| Crystal | Symmetry | Case | Theory | Average electron effective mass [mₑ] |
|---|---|---|---|---|
| silver nitrite | Imm2 | +1.2% uniaxial strain along [100] | r2SCAN+D3(BJ) | 1.67 |
| GaAl3O6 | R3 | -1.5% biaxial strain in the (11-20) plane | PBEsol | 0.39 |